At the r²SCAN level, the (001) face of scheelite-type WBaO4 in No. 88 (terminated by 2 O over BaW) shows a surface energy of 0.45 J/m2.
According to r²SCAN+U, the (110) face of tetragonal TaTi2O6 in No. 102 (terminated by 3 O over Ti4Ta2O6) has a surface energy of 0.88 J/m2.
At the r²SCAN level, the (100) face of monoclinic VCr2Te4 in No. 12 (terminated by a half layer of V over Te) shows a surface energy of 0.60 J/m2.
According to r²SCAN+rVV10, the (001) face of orthorhombic SnGe4Te5 in No. 71 (terminated by a half layer of SnTe over Ge) has a surface energy of 0.45 J/m2.